HSE12s gives AuBa2O4 (I4/mmm) an electronic density of states near the Fermi level (within about 0.2 eV) of 0.051 states/eV per atom.
r²SCAN gives a (10-10) film of Mg2Ir3Sb (about 8 Å thick (on the ordered crystal's own axes), with Cd for the outermost Mg) an electronic density of states near the Fermi level (within about 0.2 eV) of 0.585 states/eV per atom.
HSE gives the (11-20) surface of InCu2Ba (R-3m) (9.0 Å thick film) an electronic density of states near the Fermi level (within about 0.2 eV) of 0.518 states/eV per atom.
DFT-LDA gives the (100) surface of In4SbTe3 (I4/mmm) (9.2 Å thick film) (remark: doubtful) an electronic density of states near the Fermi level (within about 0.2 eV) of 0.412 states/eV per atom.
AM05 gives a thin (010)-oriented layer of Sn5In (thickness ≈ 14 Å, indexed as {110} in the underlying tetragonal cell, Ge substituted for the outermost Sn) an electronic density of states near the Fermi level (within about 0.2 eV) of 0.466 states/eV per atom.
HSE gives the (11-20) surface of Sn2In6Mg (P-3m1) (7.8 Å thick film) (remark: doubtful) an electronic density of states near the Fermi level (within about 0.2 eV) of 0.334 states/eV per atom.
r2SCAN+rVV10 predicts that the (110) surface of MoTi4HfN6 (C2/m) (8.6 Å thick film) has an electronic density of states near the Fermi level (within about 0.2 eV) of 0.442 states/eV per atom.
BLYP gives a thin (11-20)-oriented layer of PdSrSb (ca. 9 Å thick, in the ordered crystal's own setting, outermost Sb sites occupied by P) an electronic density of states near the Fermi level (within about 0.2 eV) of 0.774 states/eV per atom.
GAM predicts that the (11-20) surface of LaZnSi (P-6m2) (10.4 Å film) has an electronic density of states near the Fermi level (within about 0.2 eV) of 0.816 states/eV per atom.
SG4 gives the (100) surface of AlInSe2 (I4/mcm) (8.1 Å thick film) (remark: doubtful) an electronic density of states near the Fermi level (within about 0.2 eV) of 0.165 states/eV per atom.
BEEF-vdW predicts that the (10-10) surface of PtCo (P-3m1) (9.2 Å thick film) (remark: doubtful: the cells may differ in a second way, such as a distortion that only some of them made, so their differences needn't come from the stated change) has an electronic density of states near the Fermi level (within about 0.2 eV) of 1.019 states/eV per atom, a spin polarization near the Fermi level of -50.75 % and a maximum atom-resolved spin moment of 1.922 Bohr magnetons.
GGA-PBEsol gives the (100) surface of CrCo5 (C2/m) (7.3 Å film) (remark: doubtful) an electronic density of states near the Fermi level (within about 0.2 eV) of 1.344 states/eV per atom, a spin polarization near the Fermi level of -46.79 % and a maximum atom-resolved spin moment of 1.447 Bohr magnetons.
r²SCAN predicts that the (110) surface of Pt3CuAl2 (P4/mmm) (6.0 Å film) (remark: doubtful) has an electronic density of states near the Fermi level (within about 0.2 eV) of 0.457 states/eV per atom.
AM05 gives Pt5MoV4 (P4/mmm) an electronic density of states near the Fermi level (within about 0.2 eV) of 0.745 states/eV per atom.
HSE gives InCoTiHf (P4mm) an electronic density of states near the Fermi level (within about 0.2 eV) of 0.541 states/eV per atom, a spin polarization near the Fermi level of -5.32 % and a maximum atom-resolved spin moment of 1.724 Bohr magnetons.
GGA-PBEsol predicts that Mo2V (I4/mmm) has an electronic density of states near the Fermi level (within about 0.2 eV) of 0.521 states/eV per atom and a mean magnitude of the group velocity on the Fermi surface of 6.941 10⁵ m/s.
HSEsol gives a (110) film of PtPdCu2 (about 8 Å thick, with Au for the outermost Cu) (remark: doubtful) an electronic density of states near the Fermi level (within about 0.2 eV) of 0.449 states/eV per atom.
HISS predicts that the (10-11) surface of Ni6Nb2Ta5 (R-3m) (8.3 Å thick film) has an electronic density of states near the Fermi level (within about 0.2 eV) of 0.608 states/eV per atom.
DFT-LDA gives the (001) surface of NbScGe (P4/nmm) (22.1 Å thick film) an electronic density of states near the Fermi level (within about 0.2 eV) of 0.944 states/eV per atom.
r²SCAN gives the (001) surface of CoCr3 (Cmcm) (4.0 Å thick film) (remark: doubtful) an electronic density of states near the Fermi level (within about 0.2 eV) of 0.918 states/eV per atom, a spin polarization near the Fermi level of 38.10 % and a maximum atom-resolved spin moment of 2.812 Bohr magnetons.
r²SCAN predicts that the (10-10) surface of LaAu2In (P63/mmc) (12.5 Å film) has an electronic density of states near the Fermi level (within about 0.2 eV) of 0.607 states/eV per atom.
r²SCAN predicts that the (100) surface of MoTi4N4 (I4/m) (9.9 Å thick film) has an electronic density of states near the Fermi level (within about 0.2 eV) of 0.512 states/eV per atom.
r²SCAN predicts that the (001) surface of Sr8Ag (I4/mmm) (4.4 Å film) (remark: doubtful) has an electronic density of states near the Fermi level (within about 0.2 eV) of 1.140 states/eV per atom.
HSE12s gives the (110) surface of SnTa8 (I4/mmm) (20.8 Å thick film) an electronic density of states near the Fermi level (within about 0.2 eV) of 0.820 states/eV per atom.
r2SCAN+SOC predicts that the (101) surface of SnBa4P (P4/mmm) (18.2 Å thick film) has an electronic density of states near the Fermi level (within about 0.2 eV) of 0.573 states/eV per atom.
GGA-PBEsol gives the (0001) surface of Mo6Nb (R-3m) (12.7 Å thick film) an electronic density of states near the Fermi level (within about 0.2 eV) of 0.922 states/eV per atom.
HSEsol predicts that the (100) surface of Mo2Nb6Ta (C2/m) (9.7 Å thick film) has an electronic density of states near the Fermi level (within about 0.2 eV) of 0.715 states/eV per atom.
WC predicts that the (100) surface of BaAu2Ga2 (I4/mmm) (4.5 Å film) has an electronic density of states near the Fermi level (within about 0.2 eV) of 0.731 states/eV per atom.
r²SCAN gives a thin (100)-oriented layer of SnLaMg2Ge (~9 Å thick, outermost Mg replaced by Al) an electronic density of states near the Fermi level (within about 0.2 eV) of 0.496 states/eV per atom.
r²SCAN gives the (100) surface of TiRh2Al (I4/mmm) (4.1 Å film) an electronic density of states near the Fermi level (within about 0.2 eV) of 0.744 states/eV per atom.
r2SCAN+rVV10 predicts that Ni3CoFe2 (Cmmm) has an electronic density of states near the Fermi level (within about 0.2 eV) of 0.505 states/eV per atom, a spin polarization near the Fermi level of -48.18 % and a maximum atom-resolved spin moment of 3.054 Bohr magnetons.
HSE gives the (010) surface of Sc7Ge2Te2 (Imm2) (13.7 Å thick film) an electronic density of states near the Fermi level (within about 0.2 eV) of 0.631 states/eV per atom.